DFT-PBEsol predicts that KSbO2S (space group P4mm) (remark: doubtful) has an electronic density of states near the Fermi level (within about 0.2 eV) of 0.350 states/eV per atom.
r2SCAN+rVV10 gives Ga2SeTe2 (space group R-3m) an electronic density of states near the Fermi level (within about 0.2 eV) of 0.314 states/eV per atom.
PW91 gives simple cubic Bi an electronic density of states near the Fermi level (within about 0.2 eV) of 0.554 states/eV per atom and a mean Fermi speed of 16.67 10⁵ m/s.
DFT-PBE predicts that HfMo3N4 (space group P2/m) (-3% (001) biaxial strain, out-of-plane dimension fixed) has an electronic density of states near the Fermi level (within about 0.2 eV) of 0.414 states/eV per atom, a strain energy Es of 46.33 meV/atom and a ⟨σ∥⟩ (tension positive) of -25.03 GPa.
DFT-PBE predicts that Zn3Pt3Si2 (space group Pmmm) (at 4 GPa) has an electronic density of states near the Fermi level (within about 0.2 eV) of 0.289 states/eV per atom.
DFT-PBEsol predicts that ZrNbNi2 (space group Pm) (-1.2% strain applied along the [010] axis) has an electronic density of states near the Fermi level (within about 0.2 eV) of 1.101 states/eV per atom, a mean Fermi speed of 1.932 10⁵ m/s, a strain energy Es of 0.886 meV/atom and a uniaxial stress (tension positive) of -1.424 GPa.
DFT-PBEsol gives La2Pt3Pd3 (space group P-4m2) (remark: doubtful) an electronic density of states near the Fermi level (within about 0.2 eV) of 0.538 states/eV per atom.
DFT-PBEsol predicts that ZrWN2 (space group P-6m2) (4 GPa) has an electronic density of states near the Fermi level (within about 0.2 eV) of 0.278 states/eV per atom and a mean Fermi speed of 2.802 10⁵ m/s.
DFT (LDA) predicts that TaW3Mo2 (space group Cm) (-1% strain applied along the [010] axis) has an electronic density of states near the Fermi level (within about 0.2 eV) of 0.421 states/eV per atom, a strain energy Es of 1.753 meV/atom and a uniaxial stress (tension positive) of -3.535 GPa.
DFT-PBEsol predicts that Ba2TiNbS6 (space group P-3m1) (-2.4% strain applied along the [1-100] axis) (remark: doubtful) has an electronic density of states near the Fermi level (within about 0.2 eV) of 0.114 states/eV per atom.
DFT-PBE gives PdNiIn3 (space group P3m1) (-0.75% strain applied along the [11-20] axis) an electronic density of states near the Fermi level (within about 0.2 eV) of 0.327 states/eV per atom, a strain energy Es of 0.319 meV/atom and a uniaxial stress (tension positive) of -0.719 GPa.
optB86b-vdW predicts that Ga2AsBi (space group P-4m2) (0.5 GPa) has an electronic density of states near the Fermi level (within about 0.2 eV) of 0.425 states/eV per atom and a mean Fermi speed of 9.835 10⁵ m/s.
DFT-PBE gives Ti3Co3Ge2Si (space group P-6) (-1% (0001) biaxial strain) an electronic density of states near the Fermi level (within about 0.2 eV) of 0.718 states/eV per atom, a strain energy Es of 2.202 meV/atom and a ⟨σ∥⟩ (tension positive) of -2.768 GPa.
DFT-PBEsol gives Mn2AuAl (space group Pmmm) (-0.75% biaxial strain in the (001) plane) an electronic density of states near the Fermi level (within about 0.2 eV) of 0.812 states/eV per atom, a mean Fermi speed of 3.048 10⁵ m/s, a spin polarisation in the vicinity of the Fermi level of -45.47 %, a maximum spin magnetic moment on a single atom of 2.881 Bohr magnetons, a strain energy Es of 1.152 meV/atom and a ⟨σ∥⟩ (tension positive) of -1.601 GPa.
DFT-PBE gives L12-ordered CuAu3 (remark: doubtful) an electronic density of states near the Fermi level (within about 0.2 eV) of 0.315 states/eV per atom and a mean Fermi speed of 8.273 10⁵ m/s.
DFT-PBEsol gives SrBaRu2O6 (space group P4/mmm) (-1.5% biaxial strain in the (001) plane) an electronic density of states near the Fermi level (within about 0.2 eV) of 0.587 states/eV per atom, a spin polarisation in the vicinity of the Fermi level of 6.99 %, a maximum spin magnetic moment on a single atom of 0.997 Bohr magnetons and a ⟨σ∥⟩ (tension positive) of -5.129 GPa.
DFT-r2SCAN predicts that Zr2CSn MAX phase (space group P63/mmc) (+1.5% biaxial strain in the (0001) plane, other dimensions held) has an electronic density of states near the Fermi level (within about 0.2 eV) of 0.371 states/eV per atom, a strain energy Es of 7.636 meV/atom and a ⟨σ∥⟩ (tension positive) of 4.498 GPa.
DFT (LDA) predicts that a 2D slab of HfVSe2Te2 has an electronic density of states near the Fermi level (within about 0.2 eV) of 0.598 states/eV per atom, a spin polarisation in the vicinity of the Fermi level of 69.41 % and a maximum spin magnetic moment on a single atom of 1.271 Bohr magnetons.
DFT-PBEsol gives RuCoNiSi6 (space group P3m1) ([0001]–[1-100] shear strain: +6.75%) an electronic density of states near the Fermi level (within about 0.2 eV) of 0.358 states/eV per atom, a strain energy Es of 12.05 meV/atom and a shear stress component of 4.502 GPa.
DFT-PBEsol gives IrO2 (space group P42/mnm) an electronic density of states near the Fermi level (within about 0.2 eV) of 0.477 states/eV per atom, a direction-averaged Drude plasma frequency of 3.918 eV, a ħω_p,ab of 4.222 eV, a Drude ħω_p (c-axis component) of 3.225 eV, an orientation-averaged ρλ product of 11.89 10⁻¹⁶ Ω m² and a ρ0λ within the basal plane of 10.66 10⁻¹⁶ Ω m².
DFT-PBE gives hcp Ni (space group P63/mmc) an electronic density of states near the Fermi level (within about 0.2 eV) of 2.091 states/eV per atom, a spin polarisation in the vicinity of the Fermi level of -83.41 %, a Hill-averaged shear modulus GH of 77.64 GPa, a Hill Young's modulus EH of 205.6 GPa, an elastic stiffness constant C11 of 323.3 GPa and an elastic stiffness constant C12 of 141.6 GPa. In the lab, Ni (Fm-3m) shows a shear modulus of 80 GPa and a Young's modulus of 207 GPa.
DFT-PBEsol predicts that WReO6 (space group P4/mmm) has an electronic density of states near the Fermi level (within about 0.2 eV) of 0.161 states/eV per atom.
vdW-DF-cx predicts that NiNbS4 (space group P-6m2) (+2.4% biaxial strain in the (0001) plane, other dimensions held) has an electronic density of states near the Fermi level (within about 0.2 eV) of 0.532 states/eV per atom, a strain energy Es of 11.28 meV/atom and a ⟨σ∥⟩ (tension positive) of 4.451 GPa.
DFT-PBE gives Pd4GeSi3 (space group Pm) (+2% strain applied along the [100] axis) an electronic density of states near the Fermi level (within about 0.2 eV) of 0.266 states/eV per atom, a strain energy Es of 1.610 meV/atom and a uniaxial stress (tension positive) of 1.827 GPa.